Simulation summary

BeCd2ZnTe4 [I-4, no. 82]; r²SCAN; wavenumber of the lowest-lying optical phonon at the Brillouin zone centre (negative if imaginary) 46.12 cm^-1; lattice thermal conductivity (κxx + κyy + κzz)/3 at 300 K 5.625 W/m·K; κL (⊥ c, 300 K) 5.943 W/m·K; κL,c(300 K) 4.991 W/m·K; orientation-averaged phonon thermal conductivity at 300 K for isotopically pure material 5.772 W/m·K